Simulation summary

Within DFT-r2SCAN, Y₃Co₈Ga (space group R3m, no. 160) is found to have a bulk resistivity times mean free path along the axis where the product is largest of 20.5 ×10⁻¹⁶ Ω m² and a current spin polarization of 46 %.
Within DFT-r2SCAN, ThFe₄Al₈ (space group I4/mmm, no. 139) is found to have a bulk resistivity times mean free path along the axis where the product is largest of 26.2 ×10⁻¹⁶ Ω m².
In₅GaBi (space group P4/mmm, no. 123) was studied in DFT-r2SCAN, where its bulk resistivity times mean free path along the axis where the product is largest equals 12.4 ×10⁻¹⁶ Ω m².
Y₃Zn₄Ga₂ (space group C2/m, no. 12) was studied in DFT-r2SCAN, where its bulk resistivity times mean free path along the axis where the product is largest equals 17.5 ×10⁻¹⁶ Ω m².